| crystal | method | As-L bond length in the reactant (L = leaving ligand, bound through N) [Å] | total Wiberg-Mayer bond order to the dissociating ligand | relaxed stretching force constant of the bond being broken [N/m] | Bader fragment charge of the leaving ligand before dissociation [e] | D$_e$ to unrelaxed fragments [kJ mol⁻¹] |
|---|---|---|---|---|---|---|
| gas-phase reaction AsMe2(NHMe) → AsMe2 + NHMe | PBE0-D3(BJ) | 1.852 | 0.92 | 280 | -0.49 | 271 |
| gas-phase reaction As(NHtBu)3 → As(NHtBu)2 + NHtBu | PBE0-D3(BJ) | 1.857 | 0.89 | 265 | -0.48 | 284 |